DFT results

Task: estimate the rVV10 result for alpha-oxygen (O) (under an applied pressure of 3 GPa) (remark: without LO-TO splitting).
Answer: ω_max(Γ) 1504 cm⁻¹

Q: What does r2SCAN-L give for PdNiO2 [R-3m] (+0.5% biaxial strain in the (0001) plane)?
A: The average volume per atom is 10.8 Å³/atom.